DFT results

Task: estimate the LDA on rescaled PBEsol geometries result for the [001] step on the (110) surface of WSi₂ (C11b structure, unreconstructed, one layer high, from the vicinal (210) surface with terraces 6.8 Å wide) (remark: such dipoles came out smaller than the few measured ones).
Answer: step-induced dipole moment μ per edge repeat (μ > 0 lowers the work function) -0.474 D